Within DFT-PBEsol, interstitial N next to a vacancy of Al in Al6Re (space group Cmcm) (vacancy on the 8f Al site, in a hole beside the vacant site) (remark: not checked against measurements; only metastable, as the same atoms are lower as a pair) is found to have a relative formation energy of N (most stable site = 0) under extreme Al-rich conditions, at which a native defect forms at no energy cost of 1.84 eV, a relative formation energy of N (most stable site = 0) under extreme Re-rich conditions, at which a native defect forms at no energy cost of 1.29 eV and a formation energy above that of the most favorable N site, for chemical potentials at the middle of their allowed range of 1.51 eV. the surface reaction CH₃CCH₂* → CH₂CCH₂* + H* over η2-CuAl(001) (Al/Cu termination, b < c < a setting) was studied in harmonic transition-state theory on optB88-vdW//rev-vdW-DF2 (remark: the same calculation in rev-vdW-DF2 missed its lab check on barriers), where its 200 °C forward rate constant, log10(k/s⁻¹) equals 5.9, its 300 °C forward rate constant, log10(k/s⁻¹) equals 7.0, its 400 °C forward rate constant, log10(k/s⁻¹) equals 7.8 and its log10 of the reverse reaction rate per site in s⁻¹ at unit coverages and 300 °C equals 2.8. Within HSE06 on r2SCAN geometries, Si-site Cu at the Si core of the 90° Lomer dislocation in carborundum (space group #216) (Burgers vector 1/2⟨110⟩, line along ⟨110⟩, glide plane (001), core structure: 5/7 ring, one defect per 12.3 Å of line) (remark: the same calculation in r2SCAN missed its lab check in Si; the crystal between the cell's cores is strongly sheared) is found to have a binding energy to the dislocation (positive = attractive) at a Fermi level 0.34 eV above the VBM of 1.60 eV and a binding energy to the dislocation (positive = attractive) at a Fermi level 2.18 eV above the VBM of 1.48 eV. Within PBEsol on HSE06 geometries, a complex of an aluminum atom occupying a silicon lattice site and a phosphorus atom occupying a silicon lattice site (AlSi–PSi) in zircon (ZrSiO₄) (charge +1, spin 1/2, about Cs symmetry, nucleus: Al with 4 O at 1.71 to 1.81 Å, part of the defect, 1.81 Å from the atom with the most spin) is found to have a N↑ − N↓ in the atom's Voronoi cell of -0.005 electrons. Within PBEsol on HSE06 geometries, a complex of nitrogen on a lattice site and oxygen on a lattice site (NC–OC) in diamond (carbon) (charge 0, spin 1/2, about Cs symmetry, nucleus: C with 4 C at 1.49 to 1.55 Å, 1.49 Å from the atom with the most spin) is found to have an isotropic ¹³C hyperfine coupling constant of -14.0 MHz, an anisotropic ¹³C HFC A_aniso (A∥ = A_iso + 2A_aniso) of 1.07 MHz and a N↑ − N↓ in the atom's Voronoi cell of 0.001 electrons. Within harmonic transition-state theory on r2SCAN+rVV10//rev-vdW-DF2, the reaction Zr(MeCp)(CH3)* → Zr(CH3)* + (MeCp)* on Al-terminated D023-ZrAl3(110) (remark: the same calculation in rev-vdW-DF2 missed its lab check on barriers) is found to have a 200 °C forward rate constant, log10(k/s⁻¹) of -12.6, a 300 °C forward rate constant, log10(k/s⁻¹) of -7.8, a 400 °C forward rate constant, log10(k/s⁻¹) of -4.4 and a log10 of the reverse reaction rate per site in s⁻¹ at unit coverages and 300 °C of 3.0. Within HSE06 (partly with r2SCAN force constants) + T-matrix and Boltzmann transport, a beryllium atom occupying a gallium lattice site (BeGa) in monoclinic gallia (tetrahedral Ga site, charge +1, no free-carrier scattering, averaged over directions) (remark: the same calculation in r2SCAN missed its lab check on dopants that give free carriers; the defect's scattering is probably a little low) is found to have a lattice thermal conductivity at 300 K for a defect concentration of 1 × 10¹⁷ cm⁻³ of 16.2 W/m·K, a phonon thermal conductivity at 300 K and a defect density of 1 × 10¹⁸ cm⁻³ of 16.2 W/m·K, a lattice thermal conductivity at 300 K for a defect concentration of 1 × 10¹⁹ cm⁻³ of 15.7 W/m·K, a κ_ph (T = 300 K, N_def = 1 × 10²⁰ cm⁻³) of 12.8 W/m·K and a lattice thermal conductivity (LTC) with 1 × 10^21 defects/cm^3 at T = 300 K of 6.76 W/m·K. Ca on Al's site next to a vacancy of N in wurtzite AlN (space group P63mc) (charge +1, spin 1/2, about Cs symmetry, nucleus: Al with 4 N at 1.85 to 1.91 Å, 2.94 Å from the atom with the most spin, mean of 2 alike) was studied in PBEsol on HSE06 geometries (remark: the isotropic part lacks core polarization), where its ²⁷Al Fermi contact coupling A_iso equals 11.1 MHz and its ²⁷Al anisotropic hyperfine constant b (A∥ = a + 2b) equals 0.78 MHz. Within DFT-r2SCAN, an O atom (bonded to 2 In and 2 Zn; 2.60 Å from the defect) at two interstitial H from a split H2 (charge 0; as one H on metal and a hydroxyl; the metals nearest to either H are Zn at 1.8 Å, In at 2.0 Å, Zn at 2.5 Å, In at 2.6 Å and In at 2.6 Å) in a-In-Zn-O (cation ratio In:Zn = 2:1) (remark: not checked against measurements; a learned potential made the glass; with the core hole its sign may differ) is found to have an O 1s binding energy shift in the initial-state approximation, relative to the O mean in the pristine film of -0.21 eV and an initial-state ΔBE(O 1s) vs. the same atom without the defect of -0.27 eV. Within DFT-HSE06, a near-interface V_O–H defect in the m-HfO₂(001)/a-SiO₂ stack (0.2 Å into the monoclinic HfO2 from interface 1) (remark: one site in one model; the defect moves or rebonds away from this site; its depth differs with its charge) is found to have a net spin polarization N↑ − N↓ in charge state +1 of 0.00 μ_B, a closest-neighbor bond length of the H atom, to Si, charge state +1 of 1.471 Å and an IAO charge of the H atom, charge state +1 of -0.18 e. Within G0W0@ωB97X-D3(BJ)//ωB97X-D3(BJ), gaseous SiH3(NiPr2) (name: (diisopropylamino)silane (DIPAS)) is found to have an IE of occupied level 13, numbered from the top with degenerate levels merged of 16.4 eV, an IE of occupied level 14, numbered from the top with degenerate levels merged of 17.3 eV, an IE of occupied level 15, numbered from the top with degenerate levels merged of 19.0 eV and an IE of occupied level 16, numbered from the top with degenerate levels merged of 20.0 eV. A complex of nitrogen on a lattice site and silicon on a lattice site (NGe–SiGe) in germanium (at the measured lattice, charge -1, Cs symmetry, local vibrational mode: the 3rd highest of 5, mainly a stretch of Ge-Si) was studied in DFT-r2SCAN, where its ²⁸Si→³⁰Si isotope shift of the harmonic frequency for the defect's Si atom equals -9.7 1/cm. an isolated Zn adatom at a close-packed step edge of Al(100) was studied in transition-state theory on r2SCAN+rVV10 (remark: this method missed its lab check on barriers), where its per-path rate constant for interlayer hopping down the step at 25 °C equals 0.32 s⁻¹, its per-path rate constant for interlayer hopping down the step at 100 °C equals 150 s⁻¹, its per-path rate constant for interlayer hopping down the step at 250 °C equals 170000 s⁻¹ and its per-path rate constant for interlayer hopping down the step at 400 °C equals 8.5e+06 s⁻¹. Within RPBE, zirconium oxide (space group #29) (polar orthorhombic structure, axes b < c < a, in shear on (001) along [100], other stresses relaxed) is found to have a τ_true at shear strain γ = 1.4% of 0.69 GPa, a τ_true at shear strain γ = 2.4% of 1.09 GPa, a τ_true at shear strain γ = 3% of 1.21 GPa and a τ_true at shear strain γ = 3.5% of 1.18 GPa. Within DFT-r2SCAN, diffusion of the pair of substitutional C and a vacancy on Si sites along the (101) twin boundary in MnP-type NiSi (remark: not checked against measurements) is found to have a migration barrier along [010] of 0.88 eV, a migration barrier along [1̄01] of 1.55 eV, a lowest activation energy for migration along the boundary minus that in the bulk of 0.04 eV and a migration barrier in the easiest direction minus the bulk's, plus the segregation energy of -0.20 eV. The etch step F(g) → F (on its neighbour Si), with the surface's Si-Si parted (the first reaction of F• near the C-Si back bond of (*Si)2CF2; once the site has reacted with 1 F2; C in place of the reacting Si atom) on Si(100)-(2×1):F with one F on each dimer atom (1.18 nm² cell) was studied in r2SCAN+rVV10 (remark: the path was followed in a higher electronic state), where its d_Si-F (new bond, product) equals 1.64 Å. Within r2SCAN-D4//ωB97X-D3(BJ), the gas-phase abstraction SiCl(CH3)3 + CF3 → SiCl(CH2)(CH3)2 + CHF3 is found to have a ΔH_r(T = 298 K) of -12.8 kJ mol⁻¹. Within r2SCAN+rVV10 on r2SCAN geometries, interstitial Y in a-SiCN:H with 21 at.% H (charge +3, Fermi level at mid-gap, mean over cells' lowest sites) (remark: not checked against measurements; the glass is a bond-switching model; the guest binds to a flaw of the glass in some cells; the glass settled further in some cells) is found to have a solution energy with bulk yttrium as the reference state of -0.62 eV and a solution energy relative to an isolated Y atom of -4.95 eV. Within BEEF-vdW on rev-vdW-DF2 geometries, an ordered monolayer of the phosphonic acid C2H7O3P (R-PO(OH)2 → RPO3H* + ½ H2, R = ethyl) on bare (111)-oriented nickel surface (3.21 molecules per nm², 1 per cell) (remark: not checked against measurements) is found to have a per-molecule reaction energy ΔE_r (from the uncoated surface and gaseous reactant, ΔE_r < 0 favorable) of -1.13 eV and a substrate work function before coating of 5.28 eV. Within DFT-HSE06, a complex of a nitrogen atom occupying an oxygen lattice site and a niobium atom occupying a hafnium lattice site (NO–NbHf) in monoclinic hafnium dioxide (charge +1, spin 1/2, on the O site with 3 Hf at a mean 2.08 Å, about C1 symmetry, nucleus: O with 1 Nb at 1.92 Å and 2 Hf at 2.15 to 2.23 Å, 2.65 Å from the atom with the most spin) (remark: this charge is never the stable one) is found to have a p-projected spin magnetization within the atom's PAW sphere of 0.059 electrons. Ir(MeCp)(cod) adsorbed on Ir(111) precovered with 3.7 NH per nm² (1.61 nm² cell, cod: 1,5-cyclooctadiene) was studied in rev-vdW-DF2 (remark: this method missed its lab check on clean surfaces; the layer has a lower arrangement that the search missed; the search may have missed a lower arrangement of the layer), where its adsorption energy, with more negative values meaning stronger binding equals -1.07 eV. A Cl atom (bonded to Al, and to W of the surface; one of 2 alike) of intact adsorbed AlCl3 on bare (110)-oriented tungsten surface (coverage 0.88 per nm²) was studied in r2SCAN+rVV10 (remark: at best metastable, as a reacted form is lower), where its Cl-Al bond distance equals 2.26 Å, its Cl–W bond length to the surface equals 2.57 Å and its height along the surface normal, measured from the adsorbate-free slab's topmost heavy atom equals 2.6 Å. Within r2SCAN+rVV10, tetragonal P42/nmc Hf₀.₅Zr₀.₅O₂ co-doped with Gd on 12.5% of cation sites and F on 6.25% of anion sites (stress-free, one quasi-random Hf14Zr14Gd4O60F4 cell) (remark: not checked against measurements) is found to have a short lattice constant of the pseudocubic cell of 5.119 Å, a median of the three pseudocubic lattice parameters of 5.134 Å and a largest pseudocubic lattice parameter of 5.204 Å. the gas-phase reaction Hf(CH3O)(MeCp)2(CH3) + Si(O)(OSiH3)2 → Hf(OSi(OSiH3)2(cyclo[C(CH3)CHCHCHCH]))(CH3O)(MeCp)(CH3) (second reactant: a molecular model of a silanone, which is an Si=O; surface modeled: silica) was studied in ωB97M-V//ωB97X-D3(BJ) (remark: not checked against measurements), where its ΔH_r(T = 298 K) equals -240.9 kJ mol⁻¹, its Gibbs free energy of reaction at 100 °C and 1 bar equals -171.0 kJ mol⁻¹, its Gibbs free energy of reaction at 200 °C and 1 bar equals -150.8 kJ mol⁻¹, its Gibbs free energy of reaction at 300 °C and 1 bar equals -130.6 kJ mol⁻¹ and its Gibbs free energy of reaction at 400 °C and 1 bar equals -110.4 kJ mol⁻¹. A top Sn atom (originally bonded to 5 O and 1 F) carrying 2 C2H5 (the surface has 2 F fewer) on fluorinated rutile SnO₂(110) surface with F coverage of 9.3 nm⁻² (1.29 nm² cell) was studied in r2SCAN+rVV10 (remark: a state may be metastable; sensitive to the slab's thickness), where its QTAIM charge of the Sn atom equals 1.87 e, its overall QTAIM (Bader) charge of the ligands equals -0.29 e, its Δz(Sn), outward positive equals 2.33 Å, its shortest Sn-surface bond distance, d_min equals 2.07 Å and its remaining back-bond count of the Sn atom to the surface equals 2. An O atom (of a hydroxyl; neighbours Zn at 1.88 Å (which has 4 O), Zn at 1.97 Å (5 O); H at 0.972 Å; 0.97 Å from the defect) at interstitial H (charge +1; as a hydroxyl; nearest metals Zn at 2.3 Å, Zn at 2.5 Å, Zn at 2.8 Å, Ga at 3.1 Å and Zn at 3.1 Å) in amorphous indium gallium zinc oxide with an atomic ratio of In:Ga:Zn = 3:1:2 (1 eV broadening, energy scale calibrated to ZnO's measured peak) was studied in r2SCAN with half a core hole (remark: not checked against measurements; a learned potential made the glass), where its absolute height of the 1st of 3 peaks in the oxygen K-edge absorption spectrum equals 1.36 Mb, its cross section at the 2nd of 3 maxima in the O K-edge NEXAFS equals 0.82 Mb and its maximum cross-section of the 3rd of 3 peaks in the O K-edge absorption spectrum equals 0.55 Mb. the Ru monomer at an A step (square microfacet) on Pd(111) was studied in transition-state theory on r2SCAN+rVV10 with PBEsol's prefactor (remark: this method missed its lab check on barriers; the adatom is metastable, as it's lower once it enters or rearranges the surface; the slab's magnetism may be an artefact), where its on-terrace surface-diffusion hopping rate per path at 25 °C equals 9.7e+10 s⁻¹. Manganese diffusion by exchange with a vacancy in hafnium(IV) carbide (space group #225) (on C's site, paired with a vacancy of C) was studied in optB86b-vdW on r2SCAN geometries (remark: not checked against measurements), where its solute–vacancy binding energy (positive = attractive) equals 0.28 eV. Ag segregated to the Σ11 (113)[11̄0] symmetric tilt GB in face-centred cubic Rh (substituting for Rh, 1.19 solute atoms per nm²) was studied in LAK + Landauer transport (remark: the same calculation in r2SCAN missed its lab check on pure metals' clean boundaries; may not be converged), where its Δγ_GB (specific resistance change from the clean GB) equals 0.049 fΩ m², its resistance-area product equals 0.235 fΩ m², its average reflection probability R equals 35.9 % and its area-normalized Landauer conductance equals 1.526 ×10¹⁵ S/m². an adatom of H on free-standing monolayer ZrNCl (β) was studied in DFT-HSE06 (remark: depends on the cell's size; the same atoms are lower as another defect; such values missed their lab check), where its (+/0) CTL above the VBM equals 2.47 eV, its donor ionization energy (+/0) equals 0.42 eV and its absolute (+1/0) transition level (vacuum level = 0) equals -4.96 eV. W at the Cu Σ11 (332) symmetric tilt GB with [11̄0] tilt axis (fcc) (one solute atom per 1.20 nm²) was studied in DFT-PBEsol (remark: only its sign in r2SCAN was checked against measurements), where its Rice-Wang strengthening energy per solute atom (positive = strengthening, negative = embrittling), solute left at its as-cleaved site equals 0.80 eV. Interstitial argon (Arᵢ) in rhombohedral antimony tritelluride (space group #166) was studied in DFT-HSE06 (remark: a lower state may be missing; this method missed its lab check), where its only stable charge state equals 0.00 e.